{"compound": "InGaZnO4 (amorphous)", "system": "In atom (bonded to 5 O; to 4 O without the defect; 3.68 Å from the defect) at interstitial H (charge -1; as H on metal; nearest metals Ga at 1.8 Å, In at 1.9 Å, Ga at 2.7 Å, Zn at 3.0 Å and In at 3.1 Å)", "method": "r2SCAN", "remark": "such values missed their lab check, which had only other elements; a learned potential made the glass; usually not the lowest form at this charge", "¹¹⁵In C_Q [MHz]": -186, "EFG asymmetry parameter η": 0.80}